(010)-oriented orthorhombic Y-Pd-Ga compound YPdGa2 surface (space group Cmcm, orthorhombic) by r²SCAN+rVV10 => work function 3.45 eV
hexagonal molybdenum nitride (Mo4N3) (space group P6_3/mmc, hexagonal), (0001) facet by r2SCAN meta-GGA => work function 5.87 eV